Simulation summary

ordered In0.4Ga0.6N (space group Cmc2_1) by r²SCAN → heat of formation -0.41 eV per atom